First-principles data

hafnium zirconium platinum telluride (HfZr2PtTe8) [P3m1, trigonal], selenium replacing tellurium (Se_{Te}) (site 3 of 8), 1 in 32 | r2SCAN+D3(BJ)+SOC | mean density of states in a window of roughly ±0.4 eV centred on EF 0.240 states/eV per atom
Mn3Si [Fm-3m] | r2SCAN | mean density of states in a window of roughly ±0.4 eV centred on EF 0.633 states/eV per atom | spin polarization around the Fermi energy -37.66 % | maximum local spin moment 1.700 Bohr magnetons [measured: ordered moment 0.19 μB (DO3, for Mn, A,C site)]
intermetallic ZrIrIn5 [P4/mmm, tetragonal], neutral vacancy on the iridium sublattice (V_{Ir}), 28-atom cell | LDA | mean density of states in a window of roughly ±0.4 eV centred on EF 0.469 states/eV per atom
La2Cu2Ga [C2/m], Zn substituting for Cu, 1 in 14 | PBEsol | mean density of states in a window of roughly ±0.4 eV centred on EF 0.891 states/eV per atom
zirconium zinc nitride (Zr2ZnN) [R-3m, rhombohedral], tin replacing zirconium (Sn_{Zr}), 1 in 14 | HSE12s | mean density of states in a window of roughly ±0.4 eV centred on EF 0.376 states/eV per atom
intermetallic Ti2TaAl3 [Cmmm, orthorhombic] | PBEsol | mean density of states in a window of roughly ±0.4 eV centred on EF 0.678 states/eV per atom
intermetallic La3Sn4Bi [I4/mcm, tetragonal], magnesium replacing tin (Mg_{Sn}), 1 in 16 | optPBE-vdW | mean density of states in a window of roughly ±0.4 eV centred on EF 0.596 states/eV per atom
Mo2NbSe4Te2, neutral vacancy on the tellurium sublattice (V_{Te}) in a sheet, 27-atom cell | r2SCAN | mean density of states in a window of roughly ±0.4 eV centred on EF 0.447 states/eV per atom
Sc3ZrSn2 [P-4m2], neutral Sc-on-Zr antisite, 24-atom cell | TM | mean density of states in a window of roughly ±0.4 eV centred on EF 0.846 states/eV per atom
platinum indium phosphide (Pt8In2P) [Cmmm, orthorhombic] | PBEsol | mean density of states in a window of roughly ±0.4 eV centred on EF 0.456 states/eV per atom
MoIr2Al [P4/mmm] | HSE06 | mean density of states in a window of roughly ±0.4 eV centred on EF 0.232 states/eV per atom
intermetallic Ba5Al5Sn [P-6m2, hexagonal], gallium replacing aluminum (Ga_{Al}) (4-fold site), 1 in 20 | PBEsol | mean density of states in a window of roughly ±0.4 eV centred on EF 0.469 states/eV per atom
MoTaS3Te [Pm, monoclinic] | HISS | mean density of states in a window of roughly ±0.4 eV centred on EF 0.213 states/eV per atom
Ni3N [P6322], P substituting for N, 25% P | r2SCAN | mean density of states in a window of roughly ±0.4 eV centred on EF 0.625 states/eV per atom
intermetallic Ti2CoCu [Fm-3m, cubic], zinc replacing copper (Zn_{Cu}), 1 in 8 | AM05 | mean density of states in a window of roughly ±0.4 eV centred on EF 1.221 states/eV per atom
Ga6PSb5 [Pm], neutral Ga vacancy (site 2 of 6), 24-atom cell | HSE06 | mean density of states in a window of roughly ±0.4 eV centred on EF 0.270 states/eV per atom
HgInCl [I4/mmm], Pb substituting for In, 1 in 10 | OFR2 | mean density of states in a window of roughly ±0.4 eV centred on EF 0.200 states/eV per atom
intermetallic Nb4CoRu3Al2 [C2, monoclinic] | optB88-vdW | mean density of states in a window of roughly ±0.4 eV centred on EF 0.903 states/eV per atom
intermetallic Y2RuNiGa4 [Amm2, orthorhombic] | HSE06 | mean density of states in a window of roughly ±0.4 eV centred on EF 0.489 states/eV per atom
tantalum niobium indium sulfide (Ta2NbIn2S6) [C2, monoclinic], neutral tantalum on the indium site (Ta_{In}), 33-atom cell | vdW-DF2 | mean density of states in a window of roughly ±0.4 eV centred on EF 0.391 states/eV per atom
312 MAX phase Zr3C2Sn, neutral vacancy on the zirconium sublattice (V_{Zr}) (3-fold site), 36-atom cell | HSE06 | mean density of states in a window of roughly ±0.4 eV centred on EF 0.234 states/eV per atom
Y3GeTe2 [C2/m, monoclinic], hafnium replacing yttrium (Hf_{Y}) (site 2 of 2), 1 in 18 | HSE06 | mean density of states in a window of roughly ±0.4 eV centred on EF 0.301 states/eV per atom
φ-AgIn2 [I4/mcm], Al substituting for In, 25% Al | r2SCAN+SOC | mean density of states in a window of roughly ±0.4 eV centred on EF 0.357 states/eV per atom
La5As4Sb [Immm, orthorhombic] | HSE06 | mean density of states in a window of roughly ±0.4 eV centred on EF 0.072 states/eV per atom